DFT results

Compound  Theory  Remark  Result
B in place of one N atom 0.8 Å below the N-terminated ε-TaN(10-11) surface  r2SCAN+rVV10 on rescaled rev-vdW-DF2 geometries  the same calculation in rev-vdW-DF2 missed its lab check on pure metals  substitution energy (B taken from gaseous BH3 minus 3/2 H2, N returned to gaseous NH3 minus 3/2 H2) 0.81 eV; segregation energy (from the like site 4.8 Å deep, negative if this site is favored) -0.24 eV
AlClF adsorbate on RuAl(100), Al-terminated  r2SCAN+rVV10//rev-vdW-DF2  the same calculation in rev-vdW-DF2 missed its lab check  formation energy (against Al(s), HCl(g), HF(g) and H2(g)) -3.41 eV